Compound, Symmetry, Theory, Result
Ga2Mn6TiGe4, P6/mmm, r2SCAN, ρ_calc 7.34 g cm⁻³; cohesive energy of the solid 3.68 eV/atom; density of states at the Fermi energy 0.372 per eV per atom
PaCe, I4_1/amd, r2SCAN, ρ_calc 12.16 g cm⁻³; energy above the lowest-energy combination of other phases 65 meV per atom; cohesive energy of the solid 5.11 eV/atom; density of states at the Fermi energy 1.81 per eV per atom